Computed values

compound; symmetry; system; functional; remark; result; measured
LaNi3Cu2; P6/mmm, No. 191; -; WC; -; calculated band gap 0.00 eV; band gap = 0 eV (Haucke compound, a metal, no gap)
Mo7Ir; Pm-3; -; DFT-PBEsol; -; "lowest optical phonon at the zone centre (negative if imaginary) 115.2 cm⁻¹; electron-phonon coupling constant λ 0.747; electrons' mean free path at 300 K 3.382 nm"; -
Zr2SSeTe2; P3m1, No. 156; -0.5% uniaxial deformation along [11-20]; r2SCAN+D3(BJ); -; lowest optical phonon at the zone centre (negative if imaginary) 23.82 cm⁻¹; -
CoCuIn3; P3m1, No. 156; -; DFT-PBEsol; -; "elastic constant C33 206.4 GPa; elastic constant C44 51.02 GPa; Drude plasma energy (mean over directions) 4.302 eV; Drude plasma energy (in the basal plane) 4.704 eV; Drude plasma energy (along c) 3.355 eV; resistivity times mean free path, ρλ (mean over directions) 16.16 10⁻¹⁶ Ω m²"; -
Lu7InO12; Pm, No. 6; fixed Sc7InO12 cell; DFT-r2SCAN; -; static permittivity 15.4; -
ScGa4N5; I-4m2; -; vdW-DF-cx; -; volume 12.2 Å³/atom; -
BaSrSeTe; R3m; -; DFT-HSE06; -; "lattice constant a 4.702 Å; lattice constant c 23.15 Å; density 4.850 g/cm³; mean distance to the nearest neighbour 3.272 Å"; -
PtSiP2; P-4m2, No. 115; -; PET-OMat-S (machine-learned potential); -; "elastic constant C44 37.30 GPa; Poisson's ratio (Hill average) 0.382; longitudinal speed of sound in a polycrystal 4.926 km/s; transverse speed of sound in a polycrystal 2.156 km/s; elastic Debye temperature 273.3 K"; -
Cd2Be2STe3; P3m1, No. 156; -; DFT-HSE06; -; energy of formation -0.42 eV/atom; -
SbO2At; Cmcm, No. 63; -; r2SCAN+D3(BJ); -; volume 20.2 Å³/atom; -
MnPt2Ga; P4/mmm, No. 123; -; SevenNet-0 (machine-learned potential); "not the ground state; without LO-TO splitting"; top optical phonon 164 cm-1; -
Cs2SrCdCl6; Fm-3m, No. 225; -; DFT-r2SCAN; -; volume 32.5 Å³/atom; -
Mo3Cu; Pm-3n, No. 223; -; r2SCAN+rVV10; -; volume 14.6 Å³/atom; -
Ba3SrNb2O9; P-3m1; -2.4% biaxial strain in the (0001) plane; DFT-r2SCAN; -; strain normal to the (0001) plane 2.909 %; -
AlInSi2S6; Cm, No. 8; -; PBEsol+D3(BJ); doubtful: it includes the strain energy of another functional's geometry; energy of mixing from InSiS3 and AlSiS3 in the C2/m structure -15.87 meV/atom; -
Ti6CN5; P-31m, No. 162; -; DFT-PBEsol; -; phonon-limited resistivity at 300 K 22.9 μΩ cm; -
ZrRuNiGa; F-43m; -; MACE-MPA-0 (machine-learned potential); -; volume 15.1 Å³/atom; -
AgMg2AlSe4; I-42m, No. 121; -; PET-OMAD-S (machine-learned potential); without LO-TO splitting; top optical phonon 344 cm-1; -
BaCa2MgSi2O8; P-3, No. 147; -; BLYP; -; energy of formation -3.13 eV/atom; -
Mn2GaBi3; P-4m2, No. 115; -; PET-OMat-S (machine-learned potential); -; bulk modulus 59 GPa; -
Ti2TaAl3; Cmmm, No. 65; -; DFT-PBEsol; -; volume 15.9 Å³/atom; -
HfTi2Au; P4/mmm; on the lattice of HfZr2Au; HISS; without LO-TO splitting; top optical phonon 190 cm-1; -
Fr2TlGaCl6; Fm-3m, No. 225; fixed Fr2TlInCl6 cell; DFT-PBEsol; -; calculated band gap 2.53 eV; -
SnPb5SiO8; Imm2, No. 44; -; DFT-r2SCAN; -; mean distance from Pb to its 2 nearest neighbours 2.182 Å; -